Within r2SCAN+rVV10, the etch step (*O)SiF3 + HF(g) + NH3(g) → *OH + NH3(g) + SiF4(g) (HF breaking the last Si-O back bond, with NH3 as the proton's relay; once the site has reacted with 2 HF) on α-SiO<sub>2</sub> (cristobalite) (101) functionalized with 4.9 NH<sub>2</sub> groups per nm² (1.63 nm² surface cell) (remark: the surface is metastable, as it has a lower form) is found to have a highest occupied level of the slab (before the step, relative to vacuum) of -6.18 eV, a lowest unoccupied level of the slab (before the step, relative to vacuum) of -0.70 eV, a highest occupied level of the slab (after the step, with any gaseous product gone, relative to vacuum) of -5.86 eV and a lowest unoccupied level of the slab (after the step, with any gaseous product gone, relative to vacuum) of -0.62 eV.